Relaxed structures from a DFT study of Mg on Zn's site at the S core of the 30° Shockley partial in ZnS (F-43m)

They can include metastable forms and reference structures, such as a clean host or a free molecule. Learned potentials proposed many of the starting structures, and made any amorphous part.

The defect in the dipole's cell (MgS288Zn287, charge +1, net moment 1 μB), relaxed in r2SCAN:
576
Lattice="20.4859 -18.6917 0.9476 19.2474 18.6917 -1.1336 0 0 15.2456" pbc="T T T"
Zn 12.67 9.68 -0.463
Zn 25.901 9.76 -0.524
S 12.693 12.037 -0.462
S 25.896 12.072 -0.486
S 21.552 5.832 -0.363
Zn 17.112 6.581 -0.364
Zn 23.731 6.636 -0.422
S 17.101 8.921 -0.399
S 23.713 8.956 -0.44
Zn 19.301 9.707 -0.393
S 19.315 12.043 -0.374
Zn 14.912 12.797 -0.388
Zn 21.517 12.841 -0.401
Zn 21.611 3.506 -0.277
S 21.552 15.172 -0.335
Zn 17.181 15.933 -0.298
S 17.433 -0.4 -0.055
S 24.027 -0.4 -0.072
Zn 12.984 0.355 -0.063
Zn 19.604 0.386 -0.082
Zn 26.155 0.443 -0.103
S 22.01 -3.502 0.096
Zn 17.563 -2.727 0.102
Zn 24.202 -2.739 0.116
S 15.385 -3.51 0.187
S 28.753 -3.443 0.219
Zn 15.443 -5.832 0.258
Zn 28.739 -5.829 0.305
S 13.259 -6.631 0.389
Zn 11.013 -2.718 0.356
Zn 30.992 -2.779 0.54
Zn 8.854 -5.853 0.554
S 8.841 -3.549 0.631
S 35.444 -3.548 0.628
Zn 4.509 -2.71 0.747
S 31.181 -0.401 0.809
S 37.776 -0.416 0.764
Zn 9.055 0.363 0.846
Zn 35.608 0.378 0.806
S 4.573 -0.377 0.886
Zn 2.41 0.413 0.931
S 35.748 2.707 0.986
Zn 4.823 3.525 1.086
Zn 31.471 3.604 1.115
S 9.309 2.697 1.187
S 31.448 5.898 1.185
Zn 7.109 6.619 1.233
Zn 29.257 0.63 1.317
S 29.256 2.874 1.349
Zn 11.563 3.398 1.431
S 11.556 5.772 1.402
Zn 27.021 6.69 1.357
S 27.014 8.994 1.371
Zn 24.811 12.867 1.431
S 18.238 5.818 1.549
S 24.853 5.859 1.481
Zn 13.767 6.549 1.489
Zn 20.429 6.606 1.541
S 13.776 8.905 1.45
S 20.412 8.937 1.511
Zn 15.985 9.681 1.504
Zn 22.605 9.736 1.47
S 16.009 12.027 1.518
S 22.613 12.063 1.496
Zn 18.218 12.813 1.535
S 16.11 2.704 1.603
S 22.734 2.718 1.637
Zn 18.299 3.483 1.633
Zn 24.884 3.544 1.557
S 18.265 15.152 1.601
Zn 20.476 15.957 1.582
S 20.731 -0.401 1.832
S 27.328 -0.383 1.829
Zn 16.284 0.375 1.829
Zn 22.894 0.395 1.815
S 14.111 -0.404 1.878
S 23.08 -15.944 2.024
S 18.687 -3.508 2.011
S 25.36 -3.486 2.038
Zn 20.871 -2.732 1.988
Zn 18.709 -15.177 2.061
S 18.766 -12.847 2.131
S 25.372 -12.824 2.112
Zn 20.973 -12.055 2.101
S 20.991 -9.719 2.122
Zn 23.195 -8.944 2.124
S 23.19 -6.601 2.09
Zn 18.748 -5.837 2.094
Zn 25.392 -5.84 2.126
Zn 27.568 -2.752 2.087
Zn 14.251 -2.725 2.084
Zn 14.412 -12.037 2.217
S 27.619 -9.718 2.184
Zn 16.589 -8.939 2.172
S 16.558 -6.617 2.157
S 29.851 -6.607 2.229
S 14.392 -9.726 2.259
Zn 29.838 -8.976 2.277
Zn 12.142 -5.825 2.293
S 12.082 -3.514 2.278
Zn 9.972 -8.933 2.396
S 9.953 -6.626 2.447
Zn 32.077 -5.885 2.387
S 32.114 -3.522 2.449
Zn 34.355 -2.775 2.536
S 5.589 -3.502 2.637
Zn 7.8 -2.714 2.559
S 7.896 -0.387 2.715
S 34.485 -0.427 2.7
Zn 32.356 0.425 2.738
Zn 38.88 0.391 2.68
S 1.32 -0.395 2.828
Zn 5.733 0.412 2.768
Zn 34.699 3.519 2.9
S 5.928 2.749 2.99
S 32.483 2.734 3.003
Zn 8.175 3.491 3.066
S 8.212 5.842 3.145
Zn 30.351 6.679 3.105
S 10.455 8.925 3.249
Zn 28.118 3.641 3.267
S 28.143 5.927 3.251
Zn 10.444 6.559 3.293
Zn 12.67 9.679 3.349
Zn 25.899 9.76 3.287
S 25.894 12.073 3.328
S 12.742 2.673 3.382
S 14.904 5.798 3.408
S 21.551 5.831 3.449
Zn 17.105 6.577 3.447
Zn 23.73 6.636 3.389
S 17.099 8.918 3.412
S 23.712 8.956 3.371
Zn 19.3 9.706 3.418
S 12.693 12.036 3.35
S 19.317 12.042 3.437
Zn 14.912 12.796 3.423
Zn 21.519 12.842 3.409
S 26.008 2.747 3.467
Zn 14.946 3.453 3.485
Zn 21.609 3.505 3.534
S 21.561 15.174 3.476
Zn 17.181 15.933 3.512
S 19.435 2.711 3.551
S 17.431 -0.403 3.737
S 24.027 -0.402 3.734
Zn 19.601 0.383 3.718
Zn 26.155 0.442 3.705
Zn 12.966 0.355 3.763
Zn 21.995 -15.167 3.936
S 22.01 -3.503 3.902
Zn 17.556 -2.73 3.906
Zn 24.202 -2.74 3.925
S 19.782 -15.967 3.961
S 22.063 -12.83 4.004
Zn 17.685 -12.057 4.042
Zn 24.276 -12.053 4.018
S 24.304 -9.708 4.034
Zn 19.886 -8.946 4.028
S 19.867 -6.614 3.999
S 26.525 -6.586 4.043
Zn 22.062 -5.841 3.989
S 15.379 -3.517 3.985
S 28.752 -3.443 4.031
S 15.481 -12.853 4.108
S 17.687 -9.731 4.069
Zn 26.516 -8.944 4.083
Zn 15.442 -5.837 4.063
Zn 28.738 -5.829 4.118
Zn 13.285 -8.943 4.169
S 13.256 -6.632 4.179
Zn 11.021 -2.753 4.242
S 11.081 -9.709 4.287
Zn 8.85 -5.854 4.37
S 8.838 -3.549 4.448
S 35.444 -3.549 4.439
Zn 30.992 -2.779 4.352
S 11.049 -0.523 4.538
Zn 4.52 -2.709 4.558
S 31.181 -0.402 4.62
S 37.773 -0.417 4.575
Zn 9.01 0.405 4.643
Zn 35.607 0.379 4.617
S 4.619 -0.374 4.673
Zn 2.443 0.408 4.73
S 35.748 2.708 4.796
Zn 4.828 3.52 4.899
Zn 31.47 3.6 4.926
S 9.285 2.725 4.987
S 31.447 5.894 4.995
Zn 7.111 6.614 5.048
Zn 29.255 0.627 5.128
S 29.254 2.871 5.159
Zn 11.55 3.379 5.243
S 11.554 5.76 5.215
Zn 27.02 6.686 5.168
S 27.011 8.989 5.182
Zn 24.809 12.865 5.245
S 24.852 5.857 5.291
Zn 13.763 6.543 5.302
S 13.775 8.9 5.262
S 20.41 8.937 5.322
Zn 15.983 9.678 5.315
Zn 22.604 9.736 5.282
S 16.009 12.025 5.329
S 22.611 12.062 5.309
Zn 18.218 12.813 5.346
S 16.113 2.698 5.411
S 22.736 2.718 5.446
Zn 18.299 3.484 5.443
Zn 24.885 3.543 5.368
S 18.237 5.818 5.359
Zn 20.428 6.606 5.351
S 18.266 15.152 5.41
Zn 20.477 15.958 5.39
S 20.739 -0.402 5.632
S 27.325 -0.384 5.64
Zn 22.9 0.395 5.621
S 14.195 -0.425 5.704
Zn 16.339 0.369 5.651
S 23.087 -15.947 5.836
S 18.692 -3.511 5.811
S 25.358 -3.486 5.85
Zn 20.874 -2.732 5.794
Zn 18.709 -15.177 5.873
S 18.764 -12.846 5.942
S 25.374 -12.828 5.923
Zn 20.971 -12.054 5.913
S 20.988 -9.719 5.933
Zn 23.193 -8.943 5.936
S 23.187 -6.6 5.902
Zn 18.75 -5.84 5.901
Zn 25.39 -5.84 5.938
Zn 27.566 -2.752 5.898
Zn 14.278 -2.739 5.905
Zn 14.413 -12.047 6.022
S 27.619 -9.722 5.997
Zn 16.59 -8.946 5.979
S 16.561 -6.625 5.959
S 29.85 -6.608 6.041
S 14.394 -9.739 6.056
Zn 29.837 -8.979 6.09
Zn 12.165 -5.894 6.117
S 12.134 -3.6 6.123
Zn 9.97 -8.945 6.208
Zn 32.076 -5.886 6.199
S 9.955 -6.64 6.258
S 32.113 -3.523 6.26
Zn 34.354 -2.776 6.347
Zn 7.798 -2.711 6.374
S 5.588 -3.504 6.453
S 7.868 -0.383 6.528
S 34.483 -0.427 6.511
Zn 32.354 0.424 6.549
Zn 38.887 0.39 6.485
S 1.33 -0.394 6.624
Zn 5.71 0.412 6.6
Zn 34.698 3.519 6.711
S 5.924 2.748 6.809
S 32.483 2.733 6.815
Zn 8.172 3.486 6.89
Zn 30.348 6.67 6.917
S 8.212 5.836 6.962
Zn 28.118 3.636 7.078
S 28.14 5.922 7.062
Zn 10.445 6.552 7.105
S 10.455 8.92 7.06
Zn 25.898 9.756 7.097
S 25.893 12.068 7.139
S 12.739 2.64 7.193
S 14.9 5.787 7.219
Zn 23.731 6.636 7.2
S 17.096 8.914 7.224
S 23.711 8.955 7.182
Zn 12.669 9.677 7.16
Zn 19.297 9.704 7.229
S 12.692 12.034 7.161
S 19.313 12.04 7.248
Zn 14.911 12.795 7.234
Zn 21.515 12.839 7.221
S 26.007 2.745 7.279
Zn 14.944 3.439 7.292
Zn 21.616 3.509 7.343
S 21.553 5.834 7.259
Zn 17.101 6.572 7.258
S 21.553 15.171 7.287
Zn 17.18 15.933 7.321
S 19.444 2.714 7.36
S 17.488 -0.41 7.549
S 24.026 -0.401 7.546
Zn 19.642 0.389 7.531
Zn 26.154 0.44 7.517
Zn 13.022 0.323 7.566
Zn 21.998 -15.169 7.746
S 22.008 -3.501 7.713
Zn 17.582 -2.736 7.717
Zn 24.2 -2.739 7.736
S 19.784 -15.967 7.771
S 22.063 -12.831 7.815
Zn 24.277 -12.055 7.829
S 24.303 -9.709 7.845
Zn 19.883 -8.944 7.839
S 19.864 -6.611 7.811
Zn 22.06 -5.839 7.8
S 15.415 -3.54 7.794
S 28.751 -3.443 7.842
S 15.479 -12.853 7.92
Zn 17.683 -12.056 7.854
S 17.683 -9.73 7.882
Zn 26.515 -8.947 7.896
S 26.524 -6.588 7.855
Zn 15.456 -5.857 7.874
Zn 28.737 -5.829 7.929
Zn 13.296 -8.991 7.979
S 13.285 -6.691 7.99
S 11.08 -9.72 8.099
Zn 11.05 -2.856 8.051
Zn 8.851 -5.868 8.179
S 35.443 -3.549 8.25
Zn 30.991 -2.78 8.163
S 8.84 -3.561 8.257
S 11.033 -0.58 8.305
Zn 4.511 -2.712 8.372
S 31.18 -0.402 8.433
S 37.774 -0.417 8.38
Zn 35.607 0.38 8.426
S 4.592 -0.378 8.488
Zn 2.424 0.41 8.541
Zn 8.95 0.375 8.477
S 35.747 2.708 8.608
Zn 4.828 3.52 8.719
Zn 31.469 3.598 8.738
S 9.297 2.693 8.802
S 31.447 5.891 8.808
Zn 29.255 0.625 8.941
Zn 7.112 6.61 8.865
S 29.254 2.87 8.972
S 11.556 5.749 9.026
Zn 27.02 6.684 8.98
S 27.009 8.986 8.993
Zn 11.568 3.367 9.062
S 24.852 5.857 9.103
Zn 13.763 6.54 9.112
S 13.774 8.897 9.072
S 20.411 8.937 9.134
Zn 15.982 9.677 9.126
Zn 22.604 9.733 9.094
S 16.006 12.023 9.14
S 22.607 12.059 9.12
Zn 24.805 12.858 9.057
S 16.124 2.702 9.219
Zn 24.887 3.543 9.18
S 18.24 5.821 9.169
Zn 20.431 6.607 9.162
Zn 18.215 12.811 9.157
S 18.26 15.151 9.221
Zn 20.47 15.957 9.201
S 22.737 2.719 9.259
Zn 18.308 3.489 9.251
Zn 16.388 0.377 9.439
Zn 22.906 0.397 9.439
S 14.258 -0.439 9.472
S 20.745 -0.399 9.458
S 27.324 -0.385 9.453
S 23.084 -15.946 9.649
S 18.698 -3.51 9.634
Zn 20.88 -2.731 9.61
Zn 18.708 -15.176 9.682
S 25.373 -12.828 9.736
Zn 20.97 -12.053 9.723
S 20.986 -9.717 9.744
Zn 23.191 -8.942 9.746
S 23.185 -6.599 9.713
Zn 18.752 -5.839 9.718
Zn 25.389 -5.84 9.749
S 25.357 -3.486 9.661
Zn 14.306 -2.757 9.7
Zn 27.565 -2.752 9.71
S 18.763 -12.845 9.753
Zn 14.414 -12.053 9.84
S 27.619 -9.725 9.809
Zn 16.589 -8.947 9.796
S 16.564 -6.626 9.782
S 14.396 -9.746 9.884
Zn 29.836 -8.979 9.899
S 29.85 -6.609 9.851
Zn 12.182 -5.961 9.911
S 12.186 -3.678 9.894
Zn 9.967 -8.95 10.02
Zn 32.076 -5.886 10.009
S 9.955 -6.645 10.071
S 32.113 -3.523 10.071
Zn 34.355 -2.776 10.158
Zn 7.782 -2.719 10.179
S 5.577 -3.514 10.264
S 7.828 -0.408 10.348
S 34.486 -0.427 10.321
Zn 38.876 0.391 10.295
S 1.315 -0.395 10.434
Zn 5.694 0.407 10.411
Zn 32.356 0.424 10.361
Zn 34.698 3.519 10.525
S 5.931 2.744 10.623
S 32.483 2.733 10.628
Zn 8.19 3.464 10.713
Zn 30.349 6.672 10.73
S 8.217 5.823 10.773
Zn 28.118 3.638 10.891
S 28.141 5.924 10.875
Zn 10.446 6.553 10.912
S 10.455 8.92 10.869
Zn 25.902 9.761 10.909
S 25.9 12.074 10.949
S 12.772 2.656 11.01
S 14.91 5.802 11.028
Zn 23.733 6.637 11.012
S 17.099 8.919 11.035
S 23.714 8.957 10.993
Zn 12.669 9.678 10.97
Zn 19.3 9.706 11.041
S 12.692 12.035 10.972
Zn 14.911 12.795 11.045
Zn 21.513 12.839 11.033
S 26.007 2.746 11.092
Zn 14.965 3.459 11.101
S 21.554 5.834 11.07
Zn 17.111 6.58 11.069
S 19.312 12.041 11.059
S 21.545 15.17 11.098
Zn 17.18 15.933 11.134
S 19.443 2.715 11.173
Zn 21.616 3.509 11.156
S 11.091 -0.616 11.267
Zn 26.155 0.441 11.332
S 17.469 -0.402 11.377
S 24.027 -0.4 11.364
Zn 13.141 0.338 11.35
Zn 19.63 0.39 11.352
S 22.01 -3.5 11.53
Zn 17.581 -2.729 11.535
Zn 24.201 -2.738 11.55
S 19.779 -15.966 11.582
Zn 21.993 -15.166 11.556
S 22.061 -12.829 11.625
Zn 24.275 -12.052 11.639
S 19.865 -6.611 11.627
Zn 22.061 -5.839 11.614
S 15.412 -3.527 11.618
S 15.48 -12.853 11.739
Zn 17.683 -12.056 11.668
S 17.684 -9.729 11.699
S 24.302 -9.707 11.655
Zn 19.883 -8.944 11.653
Zn 26.515 -8.946 11.706
S 26.525 -6.587 11.665
Zn 15.454 -5.847 11.691
Zn 28.737 -5.829 11.739
S 28.751 -3.443 11.653
Zn 13.296 -8.981 11.804
S 13.281 -6.678 11.824
Zn 11.084 -2.84 11.783
S 11.081 -9.718 11.912
Zn 8.857 -5.842 11.991
Zn 30.992 -2.779 11.974
S 8.854 -3.531 12.07
S 35.443 -3.549 12.061
Zn 4.502 -2.713 12.179
S 31.181 -0.402 12.244
S 37.774 -0.417 12.195
Zn 35.607 0.379 12.239
S 4.565 -0.379 12.296
Zn 2.404 0.413 12.35
Mg 9.163 0.281 12.392
S 35.747 2.707 12.421
Zn 4.823 3.524 12.523
S 9.343 2.73 12.636
Zn 31.47 3.601 12.55
S 31.448 5.895 12.621
Zn 7.113 6.609 12.67
Zn 29.257 0.628 12.753
S 29.255 2.873 12.784
S 11.57 5.779 12.835
Zn 27.021 6.689 12.791
S 27.013 8.992 12.805
Zn 11.596 3.408 12.873
S 24.853 5.858 12.915
Zn 13.776 6.557 12.923
S 13.779 8.91 12.884
S 20.411 8.936 12.945
Zn 15.987 9.684 12.938
Zn 22.604 9.732 12.905
S 22.605 12.057 12.93
Zn 24.803 12.853 12.865
S 16.12 2.708 13.034
Zn 24.886 3.544 12.992
S 18.241 5.821 12.982
Zn 20.432 6.606 12.974
S 16.009 12.029 12.952
Zn 18.218 12.814 12.969
S 18.262 15.153 13.034
Zn 20.472 15.959 13.015
S 22.735 2.719 13.072
Zn 18.307 3.488 13.064
S 14.183 -0.412 13.314
S 20.736 -0.399 13.275
S 27.327 -0.383 13.265
Zn 16.337 0.381 13.26
Zn 22.899 0.397 13.253
Zn 20.876 -2.73 13.425
S 23.08 -15.945 13.458
Zn 18.707 -15.176 13.495
S 25.372 -12.825 13.545
Zn 20.971 -12.053 13.535
S 23.188 -6.599 13.525
Zn 18.75 -5.836 13.532
S 18.693 -3.506 13.452
S 25.359 -3.485 13.474
Zn 27.567 -2.752 13.522
Zn 14.284 -2.735 13.51
S 18.764 -12.846 13.566
S 20.988 -9.718 13.556
S 27.62 -9.726 13.618
Zn 16.589 -8.941 13.61
Zn 23.193 -8.942 13.558
S 16.561 -6.619 13.6
Zn 25.391 -5.839 13.56
Zn 14.413 -12.044 13.656
S 14.395 -9.735 13.706
Zn 29.837 -8.978 13.709
S 29.85 -6.608 13.662
Zn 12.165 -5.882 13.723
S 12.139 -3.584 13.702
Zn 9.971 -8.938 13.828
Zn 32.076 -5.886 13.821
S 9.958 -6.631 13.878
S 32.113 -3.523 13.882
Zn 34.355 -2.776 13.97
Zn 7.763 -2.723 14.009
S 5.564 -3.52 14.07
S 34.486 -0.427 14.134
Zn 38.878 0.39 14.111
S 7.744 -0.416 14.223
Zn 5.635 0.424 14.219
Zn 32.357 0.425 14.172
S 1.319 -0.393 14.256
Zn 34.699 3.521 14.337
S 32.484 2.734 14.439
S 5.924 2.754 14.428
Zn 8.187 3.477 14.517
Zn 30.35 6.682 14.541
S 8.214 5.834 14.585
Zn 28.118 3.642 14.702
S 28.143 5.928 14.686
Zn 10.445 6.559 14.722
S 10.455 8.926 14.681
S 12.765 2.683 14.824
S 14.911 5.807 14.842
S 26.008 2.748 14.903
Zn 14.961 3.463 14.918
S 19.437 2.713 14.986
S 10.903 -0.51 15.082
S 19.78 -15.967 15.393
Zn 21.993 -15.166 15.368
S 22.062 -12.829 15.436
S 19.867 -6.612 15.438
Zn 22.062 -5.84 15.425
S 15.481 -12.852 15.55
Zn 17.685 -12.055 15.479
Zn 24.276 -12.052 15.45
S 17.687 -9.729 15.509
S 24.304 -9.707 15.466
Zn 19.886 -8.944 15.464
Zn 26.516 -8.945 15.514
S 26.526 -6.586 15.476
Zn 13.286 -8.942 15.615
S 11.081 -9.706 15.722
